First-principles data

Formula, Case, Functional, Remark, Peak cross-section of the O K-edge absorption (1st of 4 peaks) [Mb], Peak cross-section of the O K-edge absorption (2nd of 4 peaks) [Mb], Peak cross-section of the O K-edge absorption (3rd of 4 peaks) [Mb], Peak cross-section of the O K-edge absorption (4th of 4 peaks) [Mb]
InGaZnO₄ in the amorphous phase, "O atom (neighbours Ga at 1.82 Å (which has 4 O), Zn at 2.04 Å (5 O), In at 2.10 Å (5 O)), non-defective cell, melt-quench realization 5, spectrum broadened by 1 eV, photon energies calibrated using the experimental ZnO peak", r²SCAN with a full core hole, not checked against measurements; a learned potential made the glass, 0.94, 0.93, 0.89, 0.43